First-principles data

We ran HSE06 hybrid DFT on rhombohedral ordered Cd0.4Hg0.2Zn0.4Se in R3m, rhombohedral and found that its mean electron effective mass is 0.09 m_e. When rhombohedral CsAcSeTe in R3m, rhombohedral is calculated with r2SCAN meta-GGA, the mean electron effective mass is 0.52 m_e.